formula, case, functional, remark, result
dissociation step *Al(CH3)Cl → *AlCl + *CH3 on the (110) facet of IrAl terminated by both Al and Ir, -, RPBE//rev-vdW-DF2, no saddle was found on the path, ΔE_max of the proposed path vs. adsorbed reactant 0.47 eV
the reaction SiH3* → SiH2* + H* on Ir(111), -, optB88-vdW//rev-vdW-DF2, the same calculation in rev-vdW-DF2 missed its lab check; no saddle was found on the path, ΔE_max of the proposed path vs. adsorbed reactant 0.00 eV
surface reaction SiFI_ads → SiF_ads + I_ads on C54-type TiSi2(131) terminated by both Si and Ti atoms (axis convention a < b < c), -, r2SCAN+rVV10//rev-vdW-DF2, the same calculation in rev-vdW-DF2 missed its lab check; no saddle was found on the path, ΔE_max of the proposed path vs. adsorbed reactant 0.07 eV
reaction Rh(CH2CHCHCH2)(Cp)* → Rh(CH2CHCHCH2)* + (Cp)* on Rh(211), -, optB88-vdW//rev-vdW-DF2, "the same calculation in rev-vdW-DF2 missed its lab check; no saddle, and the path may rise further", "ΔE_max of the proposed path vs. adsorbed reactant 0.11 eV; highest energy on the proposed pathway, relative to the vapour-phase reactant -3.68 eV"
elementary step SiClCH2CHCH2* → CH2CHCH2* + SiCl* on Si-terminated IrSi(011) (b < a < c setting), -, RPBE//rev-vdW-DF2, no saddle was found on the path, ΔE_max of the proposed path vs. adsorbed reactant 0.48 eV
the reaction Mo(CH3)Cp2Cl* → MoCp2Cl* + CH3* on Mo(110), -, rev-vdW-DF2, "this method missed its lab check; the barrier may be far too high, as the path may not begin at the reactant's lowest pose; no saddle was found on the path", ΔE_max of the proposed path vs. adsorbed reactant 0.46 eV
the reaction SiHF3* → SiF3* + H* on Si-terminated TaSi2(10-12), -, rev-vdW-DF2, "this method missed its lab check; no saddle, as the path falls straight to the products", "ΔE_max of the proposed path vs. adsorbed reactant 0.00 eV; highest energy on the proposed pathway, relative to the vapour-phase reactant -0.24 eV"
AlH3(N(CH3)3)* → AlH3* + N(CH3)3* on the Ni(111) surface, -, r2SCAN+rVV10//rev-vdW-DF2, "the same calculation in rev-vdW-DF2 missed its lab check; it probably has a faster way to split; no saddle, and the path may rise further", "ΔE_max of the proposed path vs. adsorbed reactant 1.75 eV; highest energy on the proposed pathway, relative to the vapour-phase reactant -1.51 eV"
SiHF3(ads) → SiF3(ads) + H(ads) on the Ru(0001) surface, -, optB88-vdW//rev-vdW-DF2, the same calculation in rev-vdW-DF2 missed its lab check; it probably has a faster way to split; no saddle was found on the path, "ΔE_max of the proposed path vs. adsorbed reactant 0.11 eV; highest energy on the proposed pathway, relative to the vapour-phase reactant -0.18 eV"
reaction Al(EtCp)I* → Al(EtCp)* + I* on Al/Ni-terminated NiAl(110), -, r2SCAN+rVV10//rev-vdW-DF2, the same calculation in rev-vdW-DF2 missed its lab check; no saddle was found on the path, ΔE_max of the proposed path vs. adsorbed reactant 0.00 eV
the reaction Al(CH3)3* → Al(CH3)2* + CH3* on Al/Co-terminated CoAl(110) precovered with 14.3 Al per nm², 0.91 nm² cell, RPBE//rev-vdW-DF2, "an adsorbed state may be short-lived; it may split as it lands; no saddle, as the path falls straight to the products; DFT didn't follow the whole path; the top lies below the separated reactants or products", ΔE_max of the proposed path vs. adsorbed reactant -0.13 eV
the reaction Ti(N(CH3)2)2(NH3)Cl* → Ti(N(CH3)2)2Cl* + NH3* on N/Ti-terminated TiN(100), -, rev-vdW-DF2, this method missed its lab check; no saddle was found on the path, ΔE_max of the proposed path vs. adsorbed reactant 0.32 eV